DFT results

Compound, Symmetry, System, Method, Remark, Result
isolated neutral V–Ni atom pair, -, "b = 0 trajectory on the lowest electronic state found, as a function of relative translational energy", scalar-relativistic Hartree-Fock, not checked against measurements, distance of closest approach (at 3 eV) 1.970 Å; distance of closest approach (at 10 eV) 1.536 Å; distance of closest approach (at 30 eV) 1.185 Å; distance of closest approach (at 100 eV) 0.920 Å; distance of closest approach (at 300 eV) 0.705 Å; distance of closest approach (at 1000 eV) 0.514 Å
"freestanding Hf0.5Zr0.5O2 membrane with (111) faces and 4 cation layers, derived from the polar oIII polymorph (Pca2_1)", -, "c-axis polarization, plane-by-plane Hf/Zr alternation, 1 extra F⁻ on the + surface and as many F in place of O on the − surface per 45 Å² cell", r2SCAN+rVV10, not checked against measurements; the k-mesh can miss a band edge, ionisation energy (polarization's positive face) 7.40 eV; ionisation energy (polarization's negative face) 7.01 eV; electron affinity (polarization's positive face) 3.04 eV; electron affinity (polarization's negative face) 2.66 eV; calculated band gap (counting any surface states) 4.36 eV
the gas-phase dissociative ionization e⁻ + MoOF4 → MoF4⁺ + O + 2 e⁻, -, -, PBE0-D3(BJ)//ωB97X-D3(BJ), not checked against measurements, thermochemical threshold energy at 0 K 15.11 eV
gaseous SiEt3, -, name: triethylsilicon, ωB97M-V//ωB97X-D3(BJ), -, Si 3p share of the orbital emptied by vertical ionization 68 %; C 2p share of the orbital emptied by vertical ionization 10 %; Si 3s share of the orbital emptied by vertical ionization 10 %; H 1s share of the orbital emptied by vertical ionization 8 %; root-mean-square radius of the orbital emptied by vertical ionization 1.8 Å
previously adsorbate-free noncrystalline HfO2 surface in which 5.0 oxygen atoms per nm² have been exchanged for sulfur, -, "reaction O(surface) + 1/2 S2(g) → S(surface) + 1/2 O2(g), 1.20 nm² slab cell", r2SCAN+rVV10, "not checked against measurements; a rebuilt layer, which a real surface needn't reach; one patch of a glass that a learned potential made", mean reaction energy (from zero up to this coverage) 1.81 eV
"SiMe2(NMe2)2 adsorbed on TiN(111), with a full layer of NH in the places of the next N", -, "undissociated, 1.08 molecules/nm²", r2SCAN+rVV10, not checked against measurements; an idealized termination, adsorption energy (negative if bound) -0.64 eV
H2O* dissociation to OH* and H* on the PhEt-covered Ru(0001) surface (1.3 PhEt/nm²), -, "1.59 nm² cell, PhEt: ethylbenzene", harmonic transition-state theory on optB88-vdW//rev-vdW-DF2, the same calculation in rev-vdW-DF2 missed its lab check on clean surfaces' barriers; any barrier to entering the layer is left out, "log10 of the reaction probability per collision from the gas (300 °C, if the layer doesn't block it) -2.2"
"Si0.5Ge0.5(100)-(2×1), with one H on each dimer atom", -, "C atom (in CH3In; bonded to 3 H and In) of reacted InMe3 (split into CH3In (on Ge) and 2 × CH3 (on Si)), coverage 0.82 per nm²", HSE06 ΔSCF on r2SCAN+rVV10 geometries, not checked against measurements; one random arrangement of the alloy; other products may be lower, core-level C 1s binding-energy shift (relative to C bonded to 3 H and In in gaseous InMe3) -1.07 eV
(0001) surface of β-Si3N4 bearing 6.0 NH2 and 6.0 NH per square nanometer, -, "band of the symmetric N-H stretch of weakly hydrogen-bonded NH2 bonded to Si (one mode per cell) at the reacting site after the step N-H* + SiMe3Cl → N-SiMe2Cl* + CH4, 1.5 nm² per periodic cell", r2SCAN+rVV10, such values missed their lab check in r2SCAN+rVV10; the product may have lower forms; rough for a hydrogen-bonded group, anharmonic wavenumber (Morse estimate) 3331 cm-1
amorphous phase of In-Ga-Zn-O with 4:1:1 cation stoichiometry, -, "In atom (bonded to 6 O; 3.90 Å from the defect) at interstitial H (charge -1; as H on metal; nearest metals In at 1.7 Å, In at 2.1 Å, In at 3.1 Å, Ga at 3.2 Å and Ga at 3.4 Å)", r²SCAN, "such values missed their lab check, which had only other elements; a learned potential made the glass; usually not the lowest form at this charge; the sign means little, as η is near 1", quadrupole coupling C_Q of ¹¹⁵In 189 MHz; field-gradient asymmetry η 0.99
gas-phase reaction InCl2(NiPr2) → InCl2 + NiPr2, -, -, a collision-limit estimate on ωB97M-V//PBE0-D3(BJ), not checked against measurements, log10 of an upper bound on the high-pressure rate constant in s⁻¹ (200 °C) -6.5; log10 of an upper bound on the high-pressure rate constant in s⁻¹ (300 °C) -1.9; log10 of an upper bound on the high-pressure rate constant in s⁻¹ (400 °C) 1.3
the Σ3 (44-5)/(-2-27)[1-10] asymmetric tilt grain boundary in CsCl-type IrAl, -, -, RPBE, not checked against measurements, grain boundary energy 0.696 J/m²
reaction RuO3(OH)* → RuO4* + H* on Ru/Si-terminated CsCl-type RuSi(110), -, -, harmonic transition-state theory on RPBE//rev-vdW-DF2, -, "log10 of the forward rate constant in s⁻¹ (200 °C) -4.1; log10 of the forward rate constant in s⁻¹ (300 °C) -1.1; log10 of the forward rate constant in s⁻¹ (400 °C) 1.0; log10 of the backward rate constant in s⁻¹ (300 °C, per site at unit coverages) 2.7"
anatase polymorph of TiO2 with 2 O-site vacancies and substitution of 4 Ti by Al per 12 formula units, -, "one quasi-random structure, cell and atomic positions fully optimized", LDA, the same calculation in r2SCAN+rVV10 missed its lab check; these methods wrongly put other TiO2 phases below rutile, energy relative to the rutile phase -83.5 meV per formula unit
interstitial H in amorphous In2O3, -, -, HSE06 (relaxed in HSE06), a learned potential made the glass; not checked against measurements, "standard deviation over sites of the lowest single-hop barrier (charge +1, the proton moves to another O) 0.20 eV"
gaseous FeS, -, name: iron monosulfide, r2SCAN-D4//ωB97X-D3(BJ), not checked against measurements, vertical ionization energy 8.06 eV; vertical electron affinity 1.65 eV
amorphous In-Zn-O with In:Zn = 1:2, -, "O atom (bonded to 1 In and 3 Zn; 3.10 Å from the defect) at an O vacancy holding two H (charge 0; as two H on metals; the missing O was bonded to 2 In and 2 Zn; nearest metals Zn at 1.9 Å, In at 2.1 Å, In at 2.2 Å, Zn at 3.0 Å and Zn at 3.3 Å)", HSE06 on r2SCAN geometries, such values missed their lab check; a learned potential made the glass, quadrupole coupling C_Q of ¹⁷O 2.07 MHz
boron phosphide, F-43m, "coherent twin interface on the (111) plane, ortho-twin, one boundary per 34 Å", HSE06 on r2SCAN geometries, not checked against measurements, calculated band gap without the fault 1.959 eV
rutile GeO2, P42/mnm, "Co on Ge's site, in its lowest form at each charge", r²SCAN, the supercell may bias an open shell's anisotropy; not checked against measurements, lowest principal value of the elastic dipole (positive if it expands the crystal) (charge 0) -3.6 eV; middle principal value of the elastic dipole (positive if it expands the crystal) (charge 0) -2.6 eV; highest principal value of the elastic dipole (positive if it expands the crystal) (charge 0) -1.3 eV
CO2(ads) on C-precovered Mo(110) with an C areal density of 5.3 × 10^14 cm⁻², -, slab cell with a surface area of 1.12 nm², r2SCAN+rVV10//rev-vdW-DF2, the same calculation in rev-vdW-DF2 missed its lab check on clean surfaces; the surface itself rearranges; the layer has a lower arrangement that the search missed, adsorption energy (negative if bound) -2.37 eV; change in adsorption energy from the clean surface (positive if weaker) -0.60 eV
α-quartz SiO2(0001) with 9.7 geminal silanols per nm², -, "surface Si atom (bonded to 3 O, and to O of the adsorbate; 0.6 Å below the adsorbate-free surface's top heavy atom) beside adsorbed atomic O, coverage 0.70 per nm²", r2SCAN ΔSCF on r2SCAN+rVV10 geometries, "its lab check passed, but had no case like this; at best metastable, as a reacted form is lower; a bond of the surface opens", "core-level Si 2p3/2 binding energy (from the vacuum level of the adsorbate-free surface, calibrated to one measured line) 108.38 eV; core-level Si 2p3/2 binding-energy shift (relative to the substrate's own line) -0.30 eV; initial-state part of the Si 2p3/2 shift (relative to the substrate's own line) -0.46 eV; final-state (screening) part of the Si 2p3/2 shift (relative to the substrate's own line) 0.16 eV"
gas-phase dissociative ionization e⁻ + ZnMe(CH2tBu) → ZnMe + CH2tBu⁺ (rearranged) + 2 e⁻, -, -, ωB97M-V//ωB97X-D3(BJ), not checked against measurements, thermochemical threshold energy at 0 K 9.40 eV
(111) face of rhodium with one silver atom incorporated substitutionally in its first atomic layer, -, -, BEEF-vdW on rescaled rev-vdW-DF2 geometries, the same calculation in rev-vdW-DF2 missed its lab check on pure metals, "substitution energy (Ag taken from solid Ag, Rh returned to solid Rh) 0.06 eV; segregation energy (from the like site 4.3 Å deep, negative if this site is favored) -1.14 eV"
(1 1 0) APB with antiphase vector 1/2[1 -1 1] in ScAl (CsCl prototype), -, -, r²SCAN, -, excess volume per area 0.24 Å; shortest Al-Al distance 2.70 Å; shortest Al-Sc distance 2.89 Å; shortest Sc-Sc distance 3.14 Å
amorphous phase of In-Ga-Zn-O with 1:3:2 cation stoichiometry, -, "Ga atom (neighbours O at 1.82, 1.84 and 1.86 Å; nearest metal Ga at 3.04 Å; 1.7 Å from the defect) at an O vacancy (charge +1; the missing O was bonded to 3 Ga; nearest metals Ga at 1.7 Å, Ga at 1.8 Å, Ga at 1.9 Å, Zn at 3.5 Å and Zn at 3.5 Å)", LAK on r2SCAN geometries, not checked against measurements; a learned potential made the glass; the isotropic part lacks core polarization; this form is never the stable one in HSE06, isotropic ⁶⁹Ga hyperfine coupling 533 MHz; principal ⁶⁹Ga hyperfine value (smallest in size) 494 MHz; principal ⁶⁹Ga hyperfine value (middle in size) 497 MHz; principal ⁶⁹Ga hyperfine value (largest in size) 609 MHz
"monoclinic ZrO2, space group P21/c, doped with barium (3.12% of cation sites) and containing 1.56% compensating oxygen vacancies", -, "polar-phase (111) in-plane lattice, ε∥ = +2%, this phase in its lowest-energy epitaxial orientation, single quasirandom Zr31BaO63 supercell", r²SCAN, not checked against measurements, shortest edge of the pseudocubic cell 5.000 Å; middle edge of the pseudocubic cell 5.178 Å; longest edge of the pseudocubic cell 5.362 Å
gas-phase dissociative electron attachment e⁻ + Ga(NEtMe)3 → Ga(NEtMe)2 + NEtMe⁻, -, -, PBE0-D3(BJ)//ωB97X-D3(BJ), not checked against measurements, thermochemical threshold energy at 0 K 2.47 eV
interstitial Cl in amorphous In-Ga-O with an In/Ga atomic ratio of 1/2, -, "charge -1, as a chloride ion, with Cl bonded to Ga at 2.46 Å, Ga at 2.47 Å, In at 2.88 Å", r²SCAN, a learned potential made the glass, "highest harmonic wavenumber of the defect's atoms, with the host held 258 cm-1; Bader charge of that Cl -0.68 e"
the gas-phase dissociative electron attachment e⁻ + ZnCpMe → ZnMe⁻ + Cp, -, -, B2GP-PLYP-D3(BJ)//ωB97X-D3(BJ), not checked against measurements, thermochemical threshold energy at 0 K 2.33 eV
gaseous pentacarbonyliron (Fe(CO)5), -, "Fe atom (bonded to 5 C), molecule in isolation", r2SCAN ΔSCF on r2SCAN+rVV10 geometries, "its calibration, in a metal, may not carry over; less sure for a transition metal in a compound", "core-level Fe 2p3/2 binding energy (from the vacuum level, calibrated to one measured line) 716.21 eV"
4H-silicon carbide, -, "substitutional vanadium on the C site, 4H structure, vanadium relaxes away from the quasi-cubic carbon site to resemble an interstitial next to a vacancy, net charge +3, 1 × 10^20 defects/cm^3, ignoring scattering by free carriers, mean over all directions", HSE06 (partly with r2SCAN force constants) + T-matrix and Boltzmann transport, "the same calculation in r2SCAN missed its lab check on dopants that give free carriers; from a small supercell, whose images affect the defect strongly", lattice thermal conductivity at 300 K (with only the defect's mass change) 269 W/(m K)
wurtzite Al0.67Sc0.33N with Lu on 16.7% of the cation sites, -, "stress-free, one quasi-random Al24Sc16Lu8N48 cell, uniform polarization reversal through the layered hexagonal structure", r2SCAN+rVV10, not checked against measurements, "switching barrier 65.0 meV per formula unit; energy of the reversed state relative to the start, with the dopants left in place -0.1 meV per formula unit; spontaneous polarization (half the charge switched along c) 89.5 μC/cm²"